Simulation summary

Crystal & System & Method & Remark & Additional specific resistance due to the solute [fΩ m²] & Specific resistance [fΩ m²] & Average probability of electron reflection [%] & Specific Landauer conductance (per unit area) [×10¹⁵ S/m²] \\
\hline
Ni solutes at the symmetric Σ3 (111)[1-10] tilt boundary in bcc Mo & substituting for Mo, 1.45 solute atoms per nm² & LAK + Landauer transport & the same calculation in r2SCAN missed its lab check on pure metals' clean boundaries; may not be converged & 0.002 & 0.806 & 48.4 & 0.5998 \\
Sc at the Σ5 (310)[001] symmetric tilt grain boundary in fcc Cu & substituting for Cu, 1.24 solute atoms per nm² & LAK + Landauer transport & the same calculation in r2SCAN missed its lab check on pure metals' clean boundaries; may not be converged & 0.067 & 0.224 & 20.4 & 0.9093 \\